Calculated properties

According to PBEsol, with the gap widened to HSE06's, LiGaAl$_{2}$As$_{2}$Se$_{2}$ (space group P$\bar{4}$m2, no. 115) (carriers: holes) has an ion-clamped dielectric constant (E$_{g}$ increased to the HSE06 value) of 6.4 and a static dielectric constant with the band gap corrected to the HSE06 value of 8.9.